DFT results

We ran HSE06 on r2SCAN+rVV10 geometries on cation-anion co-doped m-ZrO2 (P21/c), Ta on 3.12% of cation sites, N on 1.56% of anion sites (zero external stress, random alloy modelled by one Zr31TaO63N SQS) (remark: not checked against measurements) and found that its computed band gap E_g (counting any defect levels) is 4.8 eV. We ran r2SCAN+rVV10 on rev-vdW-DF2 geometries on an ordered monolayer of the phosphonic acid C6H7O3P (R-PO(OH)2 → RPO3H* + ½ H2, R = phenyl) on bare Cu(100) (remark: this kind of calculation missed its lab check; at one density or more, a proton has passed between the heads, so the equation gives their average form) and found that its surface density that minimises the energy per adsorbed molecule (3.94, 4.51 and 5.26 compared) is 3.94 molecules/nm². We ran PBE0-D3(BJ) on r2SCAN+rVV10 geometries on the reaction Si-O + NH3 → Si-NH2 + H-O of one molecule with one Si-O bond in amorphous Al2SiO5 (mean over 3 typical bonds) (remark: barely checked against measurements; a learned potential made the glass; probably about 0.2 eV too low, to judge by coupled cluster on molecules; the search is unsure in glasses with a metal; at some sites the attacked bond doesn't fully break; includes the molecule's move from another atom, where it may react more easily; at some sites a higher saddle may lie on the way) and found that its activation energy E_a from the lowest-energy pre-reaction state at the bond is 2.49 eV. We ran PW6B95-D3(BJ)//ωB97X-D3(BJ) on gaseous Ni(N(CH3)2)Cp (remark: the singlet is spin-contaminated, so the true gap may be twice this) and found that its singlet–triplet splitting E(S) − E(T) is 33.9 kJ mol⁻¹. We ran rev-vdW-DF2 on RuO3* → RuO2* + O* on Ru(0001) precovered with 15.7 Si/nm² (supercell area of 1.02 nm²) (remark: this method missed its lab check on clean surfaces' barriers; the barrier may be far too high, as the path may not begin at the reactant's lowest pose; the layer is metastable; only an estimate, as no saddle converged) and found that its reverse activation barrier from the separately adsorbed products is 1.44 eV, its transition-state energy referenced to the vapour-phase reactant is -5.54 eV and its TS energy shift, covered minus clean surface, gas-referenced is -0.96 eV. When the band of the antisymmetric deformation of CH3 bonded to C (mixed with the scissor of CH2 bonded to two C; 2 modes per cell) at the reacting site after the step O-H* + Si(nPr)Cl3 → O-Si(nPr)Cl2* + HCl on α-cristobalite SiO2(101) slab bearing 4.9 single silanols (≡Si-OH) per square nanometer of surface (1.6 nm² surface cell) is calculated with rev-vdW-DF2 (remark: such values missed their lab check in r2SCAN+rVV10; the product may have lower forms), the ω_harm (intensity-weighted mean) is 1448 cm^-1. We ran HSE06 on r2SCAN+rVV10 geometries on antipolar o-ZrO2 (Pbca) with 3.12% Ba cation substitution compensated by 1.56% vacancies on the O sublattice (in-plane cell vectors of the polar phase's (111) plane scaled by -1% biaxial strain, own orientation of lowest energy, one special quasi-random Zr31BaO63 cell) (remark: not checked against measurements) and found that its energy referenced to the polar Pca21 film is -14.6 meV per formula unit. When SiBr3* → SiBr2* + Br* on the Si-terminated Mo3Si(110) surface is calculated with rev-vdW-DF2 (remark: not checked against measurements), the ΔE of reaction with adsorbates at infinite separation is 0.01 eV. We ran ωB97M-V//ωB97X-D3(BJ) on the gas-phase dissociative ionization e⁻ + TeO2Cl → TeOCl⁺ + O + 2 e⁻ (remark: not checked against measurements) and found that its reaction threshold energy from thermochemistry at 0 K is 11.50 eV. When the gas-phase reaction GaMe2(O2CH) → GaMe2 + O2CH is calculated with r2SCAN-D4//PBE0-D3(BJ) (remark: not checked against measurements), the BDE at 298 K is 453.2 kJ mol⁻¹. We ran ωB97M-V//ωB97X-D3(BJ) on gaseous Al(CF3)Cl2 (name: dichloro(trifluoromethyl)aluminium) and found that its contribution of aluminum 3p atomic orbitals to the molecular orbital holding the excess electron in the relaxed anion is 36 %, its contribution of aluminum 3s atomic orbitals to the molecular orbital holding the excess electron in the relaxed anion is 32 %, its contribution of chlorine 3p atomic orbitals to the molecular orbital holding the excess electron in the relaxed anion is 15 %, its portion of the geometry-optimised anion's extra-electron orbital falling outside the shells occupied in the free atoms is 9 % and its root-mean-square radius of the excess electron's orbital at the optimized anion geometry is 1.9 Å. When the gas-phase reaction Fe(CO)4(NH3) → Fe(CO)4 + NH3 is calculated with CCSD(T)//PBE0-D3(BJ) (remark: a ground state's spin is unsure; the program warned about an electronic state; a large T1 diagnostic), the BDE at 298 K is 130.2 kJ mol⁻¹. We ran LDA on Ce-doped antipolar orthorhombic Pbca HfO2 with 6.25% of the cation sites occupied by Ce (in-plane cell vectors of the polar phase's (111) plane scaled by -3% biaxial strain, own orientation of lowest energy, one special quasi-random Hf30Ce2O64 cell) (remark: not checked against measurements) and found that its shortest axis of the pseudocubic unit cell is 4.936 Å, its intermediate pseudocubic lattice parameter is 4.974 Å and its length of the longest pseudocubic cell edge is 5.133 Å. When rutile TiO2 with 2 Al_Ti and 1 V_O per 16-f.u. cell (minimum-energy configuration among those tried, (110) film with in-plane lattice fixed to IrO2, SG Cm, ideal rutile axes a ≤ b, one domain, 0 K, constant strain) is calculated with PBEsol (remark: the same calculation in r2SCAN+rVV10 missed its lab check; the rutile cell can't hold a distortion that may lower it; for one orientation of the dopants; the cell is polar, so this may be a frozen ferroelectric's response; r2SCAN+rVV10 missed a lab check of how strain shifts anatase's soft mode; undoped rutile TiO2 comes out much too soft), the through-thickness polarization induced by a 1 MV/cm field (polarity with the stronger response) is 4.27 μC/cm² and the energy density ∫E dP on charging to 1 MV/cm in the softer of the two out-of-plane directions is 2.12 J/cm³. When 2H-MoSe2 (P63/mmc) with As on 1% of the Se sites (3.2×10²⁰ cm⁻³) (bulk layered crystal, periodic array of neutral dopants, at the undoped r2SCAN+rVV10 lattice, no spin-orbit coupling) is calculated with LAK on r2SCAN+rVV10 geometries (remark: the same calculation in HSE06 missed its lab check), the hole optical effective mass along c from the rigid bands of the pristine host at equal carrier density is 1.14 mₑ and the optical (conductivity) effective mass of holes normal to the c axis (undoped host, RBA, same carrier density) is 0.869 mₑ. When rutile TiO2 with 2 Ga_Ti and 1 V_O per 8-f.u. cell (lowest-energy config. found, fully strained (101) epi film on RuO2, SG P1) is calculated with r2SCAN+rVV10 (remark: not checked against measurements; for one orientation of the dopants), the ECN of Ti is 5.7, the largest deviation of Ti from its ideal lattice site is 0.29 Å and the largest deviation of O from its ideal lattice site is 0.25 Å. When an O atom (bonded to 2 In, 1 Ga and 1 Zn; 3.50 Å from the defect) at an O vacancy (charge +2; the missing O was bonded to 2 In, 1 Ga and 1 Zn; nearest metals Zn at 1.8 Å, Ga at 2.5 Å, In at 2.6 Å, In at 2.7 Å and Zn at 3.5 Å) in amorphous In-Ga-Zn oxide (In:Ga:Zn = 4:2:3) is calculated with r2SCAN (remark: such values missed their lab check; a learned potential made the glass; the structure isn't a minimum in HSE06), the ¹⁷O quadrupolar coupling constant C_Q is 3.00 MHz and the quadrupolar asymmetry is 0.23. When SiN on Ir(211) is calculated with r2SCAN+rVV10//rev-vdW-DF2 (remark: the same calculation in rev-vdW-DF2 missed its lab check), the ΔE_f (vs. NH3(g), SiH4(g), H2(g)) is -1.83 eV. We ran PBEsol on the band of the wag of NH2 bonded to Hf and Si (mixed with the Si-N stretch of NH2 bonded to Hf and Si; the lower in wavenumber of 2 such; one mode per cell) at the reacting site after the step N-H* + Hf(OMe)4 → N-Hf(OMe)3* + MeOH on β-Si3N4(0001) with 6.0 NH2 and 6.0 NH per nm² (1.5 nm² cell) (remark: such values missed their lab check in r2SCAN+rVV10; the product may have lower forms) and found that its harmonic wavenumber is 769 cm^-1. We ran HSE06 on Y on Ga's site in zinc-blende GaSb (F-43m) and found that its closest yttrium–antimony distance, charge state 0 is 2.92 Å and its Δr(Y) from the lattice site, q = 0 is 2.26 Å. We ran r2SCAN on the Σ43 (335)[1-10] symmetric tilt grain boundary in diamond-cubic C (remark: from thin grains and few k-points, so it can be tenths of an eV off) and found that its highest occupied level vs. bulk VBM is -0.27 eV and its lowest unoccupied level relative to the bulk conduction band minimum is -0.34 eV. When the (Al_Si–B_Si) defect complex in diamond cubic Si (charge -1, spin 1/2, about C3v symmetry, nucleus: Si with 4 Si at 2.36 to 2.40 Å, 3.61 Å from the atom with the most spin, mean of 3 alike) is calculated with DD-PBE0 on HSE06 geometries (remark: probably depends on the cell's size; the isotropic part lacks core polarization), the ²⁹Si isotropic hyperfine coupling constant is -16.9 MHz and the A_dip(²⁹Si) (A∥ = A_iso + 2A_dip) is -5.77 MHz. When an O atom (bonded to 1 Ga and 2 Zn; 3.40 Å from the defect) at an O vacancy holding one H (charge -1; as H on metal; the missing O was bonded to 2 Ga and 2 Zn; nearest metals Ga at 1.8 Å, Zn at 2.5 Å, Ga at 2.9 Å, In at 3.3 Å and Zn at 3.5 Å) in amorphous InGaZnO4 of low density (5.24 g/cm³) is calculated with r2SCAN (remark: such values missed their lab check; a learned potential made the glass; it may ionize in a larger cell; metals trap two of the electrons, and in HSE06 such forms are almost never as stable as charge +1; includes a lasting rearrangement of the glass; the sign means little, as η is near 1), the ¹⁷O quadrupolar coupling constant C_Q is -3.27 MHz and the quadrupolar asymmetry is 0.98. When the surface step NH3* + I* ⟶ NH2* + HI* on TaSi2(10-12) terminated by Si is calculated with harmonic transition-state theory on r2SCAN+rVV10//rev-vdW-DF2 (remark: the same calculation in rev-vdW-DF2 missed its lab check on barriers; the surface itself rearranges), the 200 °C forward rate constant per site at unit coverages, log10(k/s⁻¹) is -1.6, the 300 °C forward rate constant per site at unit coverages, log10(k/s⁻¹) is 1.0 and the 400 °C forward rate constant per site at unit coverages, log10(k/s⁻¹) is 2.8.